non-crystalline InGaZnO$_4$, O atom (bonded to 2 In and 1 Zn; 3.68 Å from the defect) at an O vacancy (charge 0; the missing O was bonded to 3 In; nearest metals In at 1.7 Å, In at 1.8 Å, In at 2.1 Å, Zn at 3.1 Å and In at 3.2 Å) by r2SCAN (remark: such values missed their lab check; a learned potential made the glass) -> ¹⁷O C_Q 3.51 MHz, EFG tensor asymmetry 0.10